PBE0-D3(BJ)/SMD//B3LYP-D4 with 12 explicit outer waters gives the aqueous equilibrium [Fe(H2O)6]²⁺ + I⁻ ⇌ [FeI(H2O)5]⁺ + H2O (remark: the same calculation in ωB97M-V/SMD missed its lab check; the method's mean absolute error on like measurements is 3.3 log units) a log10 of the binding constant at 25 °C of -0.7. HISS predicts that H at an O vacancy near the interface of HfO₂/SiO₂ on Si(001) (structural model 2) (a-SiO₂, 0.8 Å from interface 1 = upper Si(001) surface in contact with SiO₂) (remark: one site in one model; the passivant doesn't stay bonded at the defect; its depth differs with its charge; not checked against measurements) has a binding energy (positive if bound) relative to a free H atom (Fermi level at the CBM of Si) of 1.70 eV. r2SCAN with semicore states gives an O atom (bonded to 3 In and 1 Ga at 1.89 to 2.51 Å) in amorphous In-Ga-Zn-O (In:Ga:Zn = 10:1:1) (undefected host, quenched structure no. 5) (remark: such values missed their lab check; a learned potential made the glass) a quadrupole coupling C_Q of ¹⁷O of -1.39 MHz. PBEsol ΔSCF on r2SCAN+rVV10 geometries predicts that a C atom (in C7H6O; bonded to H and 2 C; one of 5 alike) of reacted benzaldehyde (turned into C8H9O (with CH3 from the slab, on Si)) on (101) surface of α-cristobalite SiO₂ bearing 2.4 trimethylsiloxy and 2.4 OH groups per square nanometer (at a coverage of 0.61/nm²) (remark: not checked against measurements; one of several forms of this termination; other products may be lower) has a core-level C 1s binding-energy shift (relative to C bonded to H and 2 C in gaseous benzaldehyde, a mean over 5 such atoms) of -1.67 eV. RPBE//rev-vdW-DF2 gives the reaction Al(C2H5)2I* → Al(C2H5)2* + I* on Al/Cu-terminated θ-CuAl2(101) (remark: a bond is so stretched that an adsorbate may be little more than its pieces; no saddle was found on the path; the top lies below the separated reactants or products) an energy of the proposed path's top above the adsorbed reactant of -0.01 eV. r2SCAN gives V_Si + 2 H near the Si₄O₅N₂/Si(001) interface (located in Si, interface 1 at a distance of 1.0 Å) (remark: one site in one model; includes a wider rearrangement of the stack; not checked against measurements) a passivation reaction energy (negative if exothermic) exchanging atoms with H2 molecules (Fermi level at mid-gap of Si) of -1.81 eV. r2SCAN predicts that Fe_Zn substitutional defect at a 30° Shockley partial with Se core in ZnSe [F4̄3m] (Burgers vector 1/6⟨112⟩, line direction ⟨110⟩, glide plane (111), lowest-energy core found, one defect per 16.0 Å of line) (remark: not checked against measurements) has a transition level above the bulk valence band (+1/0, at the core) of 1.09 eV and a transition level above the bulk valence band (+1/0, in the bulk) of 0.43 eV. HSE06 ΔSCF on r2SCAN+rVV10 geometries predicts that an O atom (bonded to C; one of 5 alike) of intact adsorbed W(CO)6 on fluorinated monoclinic HfO₂(1̄11) surface (18.3 F/nm²) (at a coverage of 0.76/nm²) (remark: its lab check passed, but had no case like this; the surface is metastable, as it has a lower form; a bond of the surface opens) has a core-level O 1s binding energy (from the vacuum level of the adsorbate-free surface, calibrated to one measured line) of 539.63 eV and a core-level O 1s binding-energy shift (relative to the substrate's own line) of 1.68 eV. r2SCAN+rVV10 gives polar orthorhombic (Pca21) Hf₀.₅Zr₀.₅O₂ with Ca on 6.25% of the cation sites and Ta on 12.5% of the cation sites (stress-free, one Hf₁₃Zr₁₃Ta₄Ca₂O₆₄ SQS, homogeneous ferroelectric reversal, oxygen shifting across the cation planes via the Pbcm phase) a volume per cation site (at the transition state) of 32.85 Å³ and a theoretical band gap (at the transition state) of 3.71 eV. PBEsol on HSE06 geometries gives a substitutional Mo impurity at the Ga site in wurtzite GaN (q = +2, S = 1/2, approximate Cs symmetry) a net spin on all the Ga atoms of 0.11 electrons, a net spin on all the Mo atoms of 0.69 electrons and a net spin on all the N atoms of 0.21 electrons. RPBE//r2SCAN+rVV10 gives the reaction H2O(g) + Cl* → OH* + HCl(g) (exchange with a surface group; the molecule's H atom bonds to the surface group's Cl atom, and the rest of the molecule stays on the surface) at a surface Al atom on otherwise clean AlN(101̄0) surface (with an H-terminated N neighbour, 1.23 nm² supercell) (remark: not checked against measurements; a barrierless path may exist; the saddle may be that of another motion) an activation barrier (from the adsorbed state) of 0.23 eV, a transition-state energy (relative to the separated reactants) of 0.55 eV, a reverse barrier (from the adsorbed products) of 0.27 eV and an overall barrier (largest rise from any state to a later one, desorption included) of 0.61 eV. HSE06 gives a substitutional La impurity at the Al site adjacent to a substitutional Ga impurity at the Al site in alpha-Al₂O₃ [R3̄c] (ground-state configuration in each charge state) (remark: its two charges lie on unlike sites or axes; it may have changed its form; not checked against measurements) a transition level above the valence band top at -2% biaxial strain in the (001) plane (0/-2) of 7.497 eV. r2SCAN+rVV10 on r2SCAN geometries gives an additional ruthenium atom in the amorphous SrTiO₃ matrix (charge state q = +2, arithmetic mean over cells) (remark: not checked against measurements; a learned potential made the glass; a lower path may be missing) a barrier to migrate 10 Å from its lowest site of 3.04 eV. DD-PBE0 on HSE06 geometries gives a substitutional Si impurity at the La site adjacent to a substitutional N impurity at the O site in hexagonal La₂O₃ [P3̄m1] (charge +1, spin 1/2, on the O site with 6 La at a mean 2.73 Å, about Cs symmetry, nucleus: O with 1 Si at 1.65 Å and 3 La at 2.67 to 2.82 Å, 3.15 Å from the atom with the most spin, mean of 2 alike) (remark: this charge is never the stable one) an isotropic ¹⁷O hyperfine coupling a of -4.56 MHz, an axial ¹⁷O hyperfine coupling b (A∥ = a + 2b) of -2.54 MHz, a quadrupole coupling eQVzz/h of ¹⁷O of -3.13 MHz and a net spin on the atom (in its Voronoi cell) of 0.016 electrons. HISS gives a vacancy on the O sublattice adjacent to a substitutional N impurity at the O site in beta-Ga₂O₃ [C2/m] (O sites: CN = 4 to Ga, d_avg = 2.01 Å, and CN = 3 to Ga, d_avg = 1.87 Å, M = 1 μB (q = 0), 0 μB (q = -1), metastable at q = 0) (remark: one charge is never the lowest (negative U); such values missed their lab check) a relaxation energy (charge 0, from the geometry of charge -1) of 1.40 eV, a Huang Rhys factor (charge 0, from the geometry of charge -1) of 46, an effective phonon energy (charge 0, along the 0/-1 configuration coordinate) of 26 meV, a relaxation energy (charge -1, from the geometry of charge 0) of 1.56 eV, a Huang Rhys factor (charge -1, from the geometry of charge 0) of 43 and an effective phonon energy (charge -1, along the 0/-1 configuration coordinate) of 33 meV. HSE06 predicts that a C vacancy with added 4 H near the interface of nitrided SiO2 on the polar faces of 4H-SiC (3.8 Å into the 4H-SiC from interface 1 (4H-SiC Si face (0001), SiO₂ nitrided)) (remark: one site in one model; not checked against measurements) has a binding energy (positive if bound) relative to 4 separate atoms of interstitial H 4.9 Å into the 4H-SiC (Fermi level at the VBM of 4H-SiC) of 1.17 eV, a binding energy (positive if bound) relative to 4 separate atoms of interstitial H 4.9 Å into the 4H-SiC (Fermi level at mid-gap of 4H-SiC) of 9.11 eV and a binding energy (positive if bound) relative to 4 separate atoms of interstitial H 4.9 Å into the 4H-SiC (Fermi level at the CBM of 4H-SiC) of 3.46 eV.